We ran PET-OMAD-S (machine-learned potential) on the (001) surface plane of Au2AgSn (Cmcm) (9.8 Å film) and found that its surface energy is 0.58 J m⁻².